Simulation summary

At the r²SCAN+rVV10 level, C32H30N10O4S2 (P-1) shows a distance to the next valence band of 0.00 eV. According to r2SCAN meta-GGA, Sr2Sc2(B2O5)(BO3)2 (P-1) has a distance to the next valence band of 0.18 eV.